## Sr5As2S2 (P21/c)
r2SCAN meta-GGA results
magnetic moment per atom: 0.0 Bohr magnetons per atom

## ScTiSbO6 (P21)
r2SCAN+rVV10 results
magnetic moment per atom: 0.0 Bohr magnetons per atom

## TaNb2Se5 (R3m)
r2SCAN+rVV10 results
remark: the magnetic order is undecided
magnetic moment per atom: 0.0 Bohr magnetons per atom

## Fe2SiO5 (I4_1/amd)
r2SCAN meta-GGA results
magnetic moment per atom: 0.0 Bohr magnetons per atom

## zirconia (C2/m)
r2SCAN meta-GGA results
magnetic moment per atom: 0.0 Bohr magnetons per atom

## iridium telluride IrTe (P6_3/mmc)
r2SCAN meta-GGA results
magnetic moment per atom: 0.0 Bohr magnetons per atom

## tin fluoride SnF3 (P2_1/m)
r2SCAN+rVV10 results
magnetic moment per atom: 0.0 Bohr magnetons per atom

## pyrochlore silver antimonate
r2SCAN meta-GGA results
magnetic moment per atom: 0.0 Bohr magnetons per atom